Simulation summary

CH3CH2I* → C2H5* + I* on Ir(111) precovered with 1.9 hfac nm⁻², 1.61 nm² cell, hfac: hexafluoroacetylacetonate | RPBE//rev-vdW-DF2 (remark: further bonds break past the saddle; the reactant is unbound in this method, so this means little) | activation energy from the adsorbed reactant: 0.20 eV
monoclinic hafnia, Nb-O pair (Nb_Hf–O_i), charge -2, spin 1/2, about C1 symmetry, nucleus: Nb with 8 O at 2.03 to 2.37 Å, part of the defect and with the most spin | HSE06 (remark: not checked against measurements) | ⁹³Nb NQCC: 79.7 MHz | η: 0.64